Within ωB97M-V//ωB97X-D3(BJ), gaseous HfF3(C2H4) (name: (ethylene)trifluorohafnium) (remark: not checked against measurements) is found to have an adiabatic IP of 7.09 eV.

Within ωB97M-V//ωB97X-D3(BJ), the gas-phase dissociative electron attachment e⁻ + AlH(NEtMe) → Al(NEtMe) + H⁻ (remark: not checked against measurements) is found to have a 0 K thermochemical limit for the reaction of 0.85 eV.

Within HSE06 ΔSCF on r2SCAN+rVV10 geometries, a C atom (in C12H31AlN3; bonded to 3 H and C; 1.6 Å above the adsorbate-free surface's top heavy atom; one of 3 alike) of reacted Al(NEt2)3 (turned into C12H31AlN3 (with H from the slab, on O)) on (101) surface of α-cristobalite SiO2 with a single-silanol density of 4.9 nm⁻² (adsorbate coverage of 0.61 per nm²) (remark: its lab check passed, but had no case like this; other products may be lower) is found to have a BE(C 1s) relative to E_vac of the surface prior to adsorption (single-line experimental calibration) of 290.06 eV.

Within B3LYP-D4/C-PCM, the intermediate in the aqueous cleavage of the Si-N bond of Si(OH)3-NH2 (a cluster model of silicon nitride) by water (3 further explicit waters, in pure water, associative path; at this point: adduct) is found to have a Si–N distance to the leaving group of 1.977 angstrom.

Within PW6B95-D3(BJ)//ωB97X-D3(BJ), the gas-phase reaction WF6 + SiF(OH)(OSiH3)2 → W(OSiF(OSiH3)2)F5 + HF (second reactant: a molecular model of a silanol beside a fluoride; surface modeled: silica) (remark: not checked against measurements) is found to have an enthalpy of activation at 298 K (singlet pathway, from separated reactants) of 49.1 kJ/mol.

the LaH(NH2)⁻ + H dissociation channel of electron attachment to an isolated LaH2(NH2) molecule was studied in CCSD(T)//ωB97X-D3(BJ) (remark: not checked against measurements), where its 0 K thermochemical limit for the reaction equals 2.02 eV.

Within r2SCAN+rVV10, the clean p(2×2)-reconstructed Ge(100) surface with asymmetric (buckled) dimers after uptake of 9.4 H atoms/nm² (1.28 nm² slab cell) (remark: a rebuilt layer, which a real surface needn't reach) is found to have an avg. Bader partial charge, added H on 1 Ge of -0.31 e and an average H–Ge bond length of added H bonded to 1 Ge of 1.536 angstrom.

Within transition-state theory on r2SCAN+rVV10, the reaction HfCp2Me2 → Hf(C5H5)2Me* + Me* (HfCp2Me2 = bis(cyclopentadienyl)dimethylhafnium) at a full inhibitor layer of acetic acid (bound by AcOH → C2H3O2* + ½ H2; 7.4 per nm²) on clean (110) facet of W (1.48 nm² surface unit cell, gas-phase pressure of 10 Pa) (remark: not checked against measurements; from a constrained structure, not a true saddle; with estimated vibrations) is found to have a log10(ν / s⁻¹) of the reaction out of the adsorbed state at 250 °C of 10.0 and a log10 of the rate constant from the adsorbed state in s⁻¹ at 250 °C of -59.2.

the gas-phase reaction As(nPr)Cl2 → AsCl2 + nPr was studied in PBE0-D3(BJ), where its bond dissociation enthalpy at 298 K equals 248.7 kJ/mol and its molar reaction entropy Δ_rS_m at 298 K and 1 bar equals 195 J/(mol K).

the gas-phase dissociative ionization e⁻ + MoCp2(OH) → MoCp(OH)⁺ + Cp + 2 e⁻ was studied in PBE0-D3(BJ)//ωB97X-D3(BJ) (remark: not checked against measurements), where its 0 K thermochemical limit for the reaction equals 9.17 eV.

The (V_Si–P_Si) defect complex in β-silicon nitride (charge -3, atom: N with 1 P at 1.50 Å and 1 Si at 1.64 Å, 1.5 Å from the defect) was studied in HSE06 ΔSCF on r2SCAN geometries (remark: such values missed their lab check), where its N 1s XPS chemical shift vs. the equivalent site in the defect-free crystal equals -2.68 eV and its ΔE_B(N 1s) relative to the perfect-crystal N site average equals -2.99 eV.

The Ca_Si defect in 4H-silicon carbide (Wyckoff 2a site, 4-fold coordinated by C, mean neighbour distance 1.88 Å) was studied in HSE06 (remark: the host's gap may be too narrow), where its (+/0) CTL above the VBM equals 0.57 eV, its (+/0) CTL below the CBM equals 2.57 eV, its (0/-) CTL above the VBM equals 1.00 eV, its (0/-) CTL below the CBM equals 2.14 eV, its (-/2-) CTL above the VBM equals 1.56 eV and its (-/2-) CTL below the CBM equals 1.58 eV.

Within PBEsol on rescaled r2SCAN geometries, cleavage along a (111) plane doped with Al at Cu sites in copper (Cu) (Fm-3m) (aluminum sheet concentration 4.52/nm², equivalent to 1 in every 4 primitive planar cells, neutral supercell, split at an interlayer distance of 2.06 Å) (remark: not checked against measurements) is found to have an ideal work of separation to form two relaxed surfaces of 3.11 J m-2.

Within harmonic transition-state theory on r2SCAN+rVV10//rev-vdW-DF2, the reaction COOH* → CO2* + H* on Ni-terminated δ-Ni2Si(100) (axes b < a < c) (remark: the same calculation in rev-vdW-DF2 missed its lab check on barriers) is found to have a log10(k_f/s⁻¹) at 200 °C of 2.2, a log10(k_f/s⁻¹) at 300 °C of 4.2, a log10(k_f/s⁻¹) at 400 °C of 5.6 and a 300 °C reverse rate constant per site at unit coverages, log10(k/s⁻¹) of 2.7.

Within r2SCAN+rVV10//rev-vdW-DF2, the reaction cyclo[C(CH2)CHCHCHCH]* → cyclo[C(CH2)CCHCHCH]* + H* on Al/Sc-terminated Al3Sc(111) (remark: not checked against measurements) is found to have a reaction energy E_rxn, non-interacting separate adsorbates of 0.01 eV.

C on O's site next to N on O's site in monoclinic HfO2 (P21/c) (charge 0, spin 1/2, on the O site with 4 Hf at a mean 2.20 Å and the O site with 3 Hf at a mean 2.08 Å, about C1 symmetry, nucleus: Hf with 5 O at 2.02 to 2.40 Å, 1 N at 2.09 Å and 1 C at 2.17 Å, 2.17 Å from the atom with the most spin) was studied in PBEsol on HSE06 geometries (remark: this charge is never the stable one), where its integrated spin magnetization in the atom's Voronoi volume equals 0.010 electrons.